Calculated properties

r2SCAN+rVV10 predicts that a Ni_Si center in CdI2-type SiS2 (1 of 9 replaced) has a lattice constant a of 3.274 Å, a lattice constant c of 5.848 Å, a mean distance from the doped site to its 6 nearest neighbours of 2.275 Å and a change in volume per atom of -0.841 %.
r2SCAN meta-GGA gives tetragonal LaAg2Al2 (I4/mmm, tetragonal) a lattice constant a of 4.536 Å and a lattice constant c of 10.46 Å.
r2SCAN meta-GGA gives a Cu_Fe center in cubic perovskite SrFeO3 (1 of 8 replaced) (remark: doubtful) a lattice constant a of 3.826 Å, a mean distance from the doped site to its 6 nearest neighbours of 1.993 Å and a change in volume per atom of 0.006 %.
r2SCAN meta-GGA predicts that an As_P center (3-fold site) in hexagonal VNiP (P-62m, hexagonal) (1 of 9 replaced) has a lattice constant a of 5.824 Å, a lattice constant c of 3.554 Å, a mean distance from the doped site to its 3 nearest neighbours of 2.268 Å and a change in volume per atom of 1.250 %.
r2SCAN meta-GGA predicts that Sc substituting for Ti in TiS (P63/mmc) (1 in 18) has a lattice constant a of 3.284 Å, a lattice constant c of 6.427 Å, a mean distance from the doped site to its 6 nearest neighbours of 2.528 Å and a change in volume per atom of 1.201 %.
r2SCAN meta-GGA gives Al substituting for Pb in FrPbF3 (Pm-3m) (1 in 7) a lattice constant a of 4.756 Å, a mean distance from the doped site to its 6 nearest neighbours of 1.830 Å and a change in volume per atom of -5.968 %.
r2SCAN meta-GGA predicts that a Zn_Cu center in stannite Cu2HgSnSe4 (1 of 8 replaced) has a lattice constant a of 5.900 Å, a lattice constant c of 11.51 Å, a mean distance from the doped site to its 4 nearest neighbours of 2.484 Å and a change in volume per atom of 1.473 %.
r2SCAN meta-GGA predicts that an Al_Si center in tetragonal Hf2Si (I4/mcm, tetragonal) (1 of 8 replaced) has a lattice constant a of 6.586 Å, a lattice constant c of 5.183 Å, a mean distance from the doped site to its 10 nearest neighbours of 2.783 Å and a change in volume per atom of 1.114 %.